compound; symmetry; case; theory; remark; result; experimental value
PbSiGe2; P3m1; -2.25% uniaxial strain along [0001], other dimensions held; DFT (r2SCAN); -; "mean NN distance 2.479 angstrom; minimum first-shell distance around Si 2.362 angstrom; maximum first-shell Si–neighbour separation r_max 2.656 angstrom"; -
rock-salt CaTe; Fm-3m; +1% uniaxial strain along [001]; HSE06@PBE; -; theoretical Eg (direct) 3.558 eV; -
Co4SnP; P-6m2; at 8 GPa; DFT (PBE); -; average volume per atom 11.7 Å³ per atom; -
Cu3Au-type TiZn3; -; -; WC; -; "N(E) within ~0.2 eV of EF 0.757 states/eV per atom; average vF 3.684 10⁵ m/s; Voigt–Reuss–Hill shear modulus 56.25 GPa; isotropic Young's modulus in the Voigt–Reuss–Hill (VRH) scheme 146.3 GPa; elastic stiffness coefficient c11 155.9 GPa; elastic stiffness coefficient c12 105.7 GPa"; -
La2S2Te; I4/mmm; at 6 GPa; DFT (PBEsol); without LO-TO splitting; highest-frequency Γ mode without LO–TO splitting 336 cm^-1; -
ε-AuSn2; -; biaxial ε∥ = -1.5%, (001) plane; DFT (PBE); -; "N(E) within ~0.4 eV of EF 0.412 states/eV per atom; total energy per atom referenced to zero strain 4.114 meV/atom; average of the two in-plane principal stresses (tension taken as positive) -1.651 GPa"; -
Cu3In5Sn3Sb; Amm2; under uniaxial strain of +1.6% in the [010] direction; revPBE+D3(BJ); -; average volume per atom 23.4 Å³ per atom; -
Pb3SeTe2; P-3m1; under 3 GPa; PET-OMat-S (machine-learned potential); -; average volume per atom 31.4 Å³ per atom; -
SiO2; Pna21; -; HSE06@PBE; -; theoretical band-gap energy 7.43 eV; SiO2 (quartz, P3121): band gap 9.0 eV (approximate)
Mg2SiO4; P-3m1; -; MACE-MPA-0 (machine-learned potential); -; lowest Γ-point phonon frequency excluding acoustic modes (imaginary reported as negative) 138.2 cm^-1; -
TaSbO5; I4mm; -; PBE0@PBE; -; theoretical Eg (direct) 4.583 eV; -
Rb4CuPBr3; P-6m2; -; DFT (PBE); -; "N(E) within ~0.2 eV of EF 0.226 states/eV per atom; largest local spin magnetic moment μ_spin 0.026 μ_B"; -